Compound; System; Theory; Work function [eV]
Ba2AlAs; slab model of the (010) surface, slab thickness of about 8 Å, indexed in the ordered cell, Al atoms nearest the surface replaced with Ga; DFT-LDA; 2.02